Computed values

Compound  Space group  Case  Method  Work function [eV]
W3Ta2  -  film with its surfaces parallel to the (001) planes, ~8 Å slab cut parallel to {100} of the cubic parent structure, with Mo occupying the outermost W sites  r2SCAN meta-GGA  3.75
VGe(001) surface  P2_13, No. 198  9.6 Å thick  GGA-PBEsol  4.24
Mg7In2Ga2  C2/m  (100) surface, 10.3 Å film  r2SCAN meta-GGA  3.72
Cu8Au2Ge  -  film with its surfaces parallel to the (100) planes, ~13 Å thick, indexed on the ordered crystal's axes, outermost Au replaced by Ag  HSE06 hybrid DFT  4.55
Cu7Ag(110) surface  P4/mmm, No. 123  7.4 Å thick  DFT-LDA  4.67
TiHf2N(100) surface  Immm, No. 71  11.3 Å thick  HSE06 hybrid DFT  2.70
Cu3Au-type Ni3Pt(111) surface  -  6.2 Å thick  DFT-LDA  5.60
GaHf2N(11-20) surface  R-3m, No. 166  4.8 Å thick  HSE06 hybrid DFT  3.42
Nb4Ti(110) surface  C2/m, No. 12  13.0 Å thick  r2SCAN meta-GGA  4.00
Ir5Rh4  I4/mmm  (100) surface, 8.1 Å film  optB88-vdW  4.78
Y3Pd  Pnma  (100) surface, 10.4 Å film  r2SCAN meta-GGA  2.71
GaRhSb(110) surface  F-43m, No. 216  10.8 Å thick  GGA-PBEsol  4.67
CaScBi2  R-3m  (11-20) surface, 12.7 Å film  WC  4.08
Ga2Mn2Ge(10-10) surface  P-3m1, No. 164  7.1 Å thick  GGA-PBEsol  4.42
Co6V7(10-11) surface  R-3m, No. 166  4.0 Å thick  HSE06 hybrid DFT  3.94
Ru4MoHf5(101) surface  P4/mmm, No. 123  6.3 Å thick  r2SCAN+SOC  3.75